According to PBEsol (partly with r2SCAN force constants) + T-matrix, F incorporated on the P sublattice (F_{P}) in zinc-blende boron phosphide (F-43m) (charge-neutral defect, F displaced from the lattice site after relaxation) (remark: not checked against measurements; from a small supercell, whose images affect the defect strongly) has a lowest frequency of resonant phonon scattering, identified from phase shifts, sharp or broad of 4.3 THz.